Calculated properties

HSE06 on r²SCAN geometries gives an O atom (neighbours Ga at 1.92 Å (which has 4 O), Zn at 1.97 Å (4 O), Zn at 2.01 Å (4 O), In at 2.26 Å (6 O); 2.45 Å from the defect) at an O vacancy holding one H (charge -1; as H on metal; the missing O was bonded to 1 In and 2 Zn; nearest metals Zn at 1.2 Å, In at 1.9 Å, Zn at 2.1 Å, Ga at 3.1 Å and Zn at 3.7 Å) in low-density amorphous InGaZnO4 (5.53 g/cm³) (remark: such values missed their lab check; a learned potential made the glass; metals trap two of the electrons, and in HSE06 such forms are almost never as stable as charge +1; includes a lasting rearrangement of the glass) a NQCC C_Q for ¹⁷O of 2.43 MHz and an asymmetry ηQ of the quadrupole coupling tensor of 0.38.